| compound | symmetry | system | method | remark | result |
|---|---|---|---|---|---|
| monoclinic hafnium oxide | - | Sn-O pair (Sn_{Hf}–O_{i}), charge -1, spin 1/2, about C1 symmetry | r2SCAN on HSE06 geometries | this charge is never the stable one | sum of Hf atomic spin populations -0.04 electrons; sum of O atomic spin populations 1.03 electrons; sum of Sn atomic spin populations 0.00 electrons |
| amorphous In-Ga oxide (In:Ga = 3:1) | - | O atom (bonded to 3 In and 1 Ga; 3.47 Å from the defect) at an O vacancy holding two H (charge +2; as one H on metal and a hydroxyl; the missing O was bonded to 4 In; nearest metals In at 2.2 Å, In at 2.2 Å, In at 2.2 Å, In at 2.7 Å and In at 3.8 Å) | LAK on r2SCAN geometries | such values missed their lab check; a learned potential made the glass | ¹⁷O C_Q -1.65 MHz |
| perovskite CaTiO3 with 4 Ca replaced by Sr and 4 Ti by Zr in a supercell of 8 formula units | - | one quasi-random cell, stress-free, space group P1 | r2SCAN+rVV10 | not checked against measurements | average Zr bond length 2.076 Å; minimum Zr bond distance d_min 2.006 Å; effective co-ordination number of zirconium 5.9; maximum Zr displacement from the ideal position 0.13 Å; maximum O displacement from the ideal position 0.66 Å |
| bare GaN(10-10) | - | C atom (bonded to H and 2 C; C-C 1.38 to 1.41 Å) of intact adsorbed Pt(MeCp)Me3, coverage 1.01 per nm² | r2SCAN+rVV10 | partly dissociated, with a bond stretched by over 18%; at best metastable, as a reacted form is lower | bond length d(C-H) 1.08 Å; height relative to the topmost heavy atom of the surface before adsorption 3.6 Å |
| ordered Hf0.5Zr0.5O2 | Pc, monoclinic | La-Mg pair (La_{Hf}–Mg_{Hf}), polar orthorhombic phase, Hf and Zr in alternate (001) planes, charge -1, atom: O with 1 O at 1.51 Å, 1 Mg at 2.00 Å, 1 Zr at 2.23 Å and 1 La at 2.94 Å, 2.0 Å from the defect | HSE06 ΔSCF on r2SCAN geometries | such values missed their lab check | O 1s XPS chemical shift vs. the equivalent site in the defect-free crystal 2.40 eV; O 1s core-level shift with respect to the site-averaged pristine bulk value 2.16 eV |
| amorphous In-Ga-Zn-O (In:Ga:Zn = 1:1:2) | - | O atom (neighbours Zn at 1.98 Å (which has 4 O), Zn at 2.00 Å (4 O), In at 2.15 Å (5 O), In at 2.25 Å (6 O); 2.56 Å from the defect) at an O vacancy (charge 0; the missing O was bonded to 1 In and 2 Zn; nearest metals Zn at 1.6 Å, Zn at 1.6 Å, In at 2.1 Å, Zn at 2.8 Å and In at 3.0 Å) | LAK with a full core hole on r2SCAN geometries | such values missed their lab check; a learned potential made the glass | chemical shift of the O K absorption edge onset vs. the same atom with the defect absent -0.62 eV; O K-edge absorption centroid shift relative to the same atom without the defect -0.21 eV |
| the gas-phase dissociative ionization e⁻ + Co(MeCp)(C4H6) → Co(C4H6)⁺ + MeCp + 2 e⁻ | - | ligand: butadiene | ωB97M-V//ωB97X-D3(BJ) | not checked against measurements | thermodynamic energy threshold E_thr at 0 K 9.96 eV |
| freestanding (100)-oriented HfO2 thin film 6 cation layers thick, cut from the ferroelectric orthorhombic Pca2_1 phase | - | polar axis c, 1×2 cell, bare, doped with 1 Al for Hf and 1 F for O per 51 Å² cell, dopants in the outermost cation layer | PBEsol on r2SCAN+rVV10 geometries | not checked against measurements | incorporation energy per incorporated Al, from α-Al2O3 plus HF, with m-HfO2 and H2O as by-products -1.494 eV per Al; change in the vacuum level difference across the slab relative to the undoped slab (surface closer to the dopants minus surface farther away) 0.70 eV |
| cubic boron nitride | - | vacancy-mediated Zn diffusion on the B sublattice, path: the lowest for long-range travel, charge -4 | DFT-r2SCAN | the pair may not be bound; not checked against measurements | migration energy Em at ΔV/V0 = -1.5% (hydrostatic) 3.277 eV; migration energy Em at ΔV/V0 = +1.5% (hydrostatic) 3.227 eV; activation energy for migration in the most favorable orientation, (001) biaxial strain of -2% 2.948 eV; activation energy for migration in the most favorable orientation, (001) biaxial strain of +2% 2.952 eV; activation energy for migration in the most favorable orientation, uniaxially stressed along [110] to -1% strain 3.175 eV; activation energy for migration in the most favorable orientation, uniaxially stressed along [110] to +1% strain 3.160 eV |
| hexagonal lanthanum oxide | P-3m1, trigonal | Si-Sr pair (Si_{La}–Sr_{La}), in its lowest form at each charge | DFT-HSE06 | not checked against measurements | lowest diagonal component of the elastic dipole tensor in its principal axes, for charge state -2 and a Fermi level at the valence band edge (positive if it swells the crystal) 3.4 eV; second-largest principal value of the elastic dipole tensor Pij at q = -2 with the Fermi level at the valence band edge (positive sign for expansion) 7.0 eV; P_max(q = -2, EF = E_VBM), largest eigenvalue of the elastic dipole tensor (positive = expansion) 13.1 eV |
| amorphous In-Ga-Zn-O (In:Ga:Zn = 2:1:3) | - | O atom (bonded to 1 Ga and 2 Zn at 1.80 to 1.92 Å), defect-free, quenched sample 7 | LAK on r2SCAN geometries | such values missed their lab check; a learned potential made the glass | ¹⁷O C_Q 4.84 MHz |
| the reaction AlH3(N(CH3)3)* → AlH2(N(CH3)3)* + H* on Al-terminated Al3Ta(110) precovered with 8.6 CH3O per nm² | - | 1.4 nm² cell | harmonic transition-state theory on r2SCAN+rVV10//rev-vdW-DF2 | the same calculation in rev-vdW-DF2 missed its lab check on clean surfaces' barriers; the layer has a lower arrangement that the search missed; the surface itself rearranges; the layer rearranges into a higher form than its reference, and a lower one may exist; any barrier to entering the layer is left out; only an estimate, as no saddle converged; may be too fast, as any rise to the separated fragments isn't counted | base-10 logarithm of the reaction probability per incident gas molecule at 300 °C, if not blocked by the layer -7.3 |